Calculated properties

| Formula | Symmetry | System | Theory | Surface energy [J/m²] |
|---|---|---|---|---|
| Cu1 Ge1 Ni6 | Fm-3m, cubic | (110) surface | r2SCAN meta-GGA | 2.17 |